With RPBE at r²SCAN's lattice, we obtain for C on Al's site next to Ca on Al's site in alpha-Al2O3 (space group R-3c) (charge 0, C1 symmetry, local vibrational mode: the 2nd highest of 3) (remark: its lab check passed, but had no case like this) a harmonic vibrational frequency of 1330 cm^-1.
With r²SCAN+rVV10, we obtain for the band of the antisymmetric deformation of SiH3 bonded to Ge (2 modes per cell) at the reacting site after the step SiH4(g) → SiH3* + H* (at neighbouring atoms of two dimers in one row (bare Si and bare Ge)) on bare Si(001)-2×1 (2.4 nm² surface cell) (remark: the product may have lower forms) an intensity-weighted mean harmonic frequency of 937 cm^-1 and a harmonic frequency with H replaced by D of 672 cm^-1.
Calculations on a H–vacancy defect pair (H_i–V_Si) in alpha-quartz silicon(IV) oxide (charge -3, C1 symmetry, local vibrational mode: the highest of 3, mainly a stretch of O-H) with PBEsol at r²SCAN's lattice (remark: may depend on the cell's size and k-points; rough, as the stretch pulls hard on its neighbours) yield a harmonic vibrational frequency of 1749 cm^-1.
With r²SCAN+rVV10, we obtain for the band of the bend of OH bonded to two Hf (the 3rd highest in wavenumber of 4 such; one mode per cell) at the reacting site before the step (O)2HfCl2* + H2O → (O)2HfCl(OH)* + HCl (earlier: HfCl4 binds at O-H and loses Cl as HCl, then the grafted group loses Cl as HCl to another O-H) on hydroxylated m-HfO2(-111) with 2.3 terminal and 2.3 bridging OH groups per nm² (1.3 nm² surface cell) (remark: such values missed their lab check in r2SCAN+rVV10) a harmonic frequency of 869 cm^-1 and a harmonic frequency with H replaced by D of 630 cm^-1.
With DFT (PBEsol), we obtain for the band of the bend of NH bonded to two Si (2 modes per cell) at the reacting site before the step Mo(CO)6 → Mo(CO)5* + CO on β-Si3N4(0001) covered with NH2 (6.0 nm⁻²) and NH (6.0 nm⁻²) (1.5 nm² surface cell) (remark: such values missed their lab check in r2SCAN+rVV10) an intensity-weighted mean harmonic frequency of 1185 cm^-1.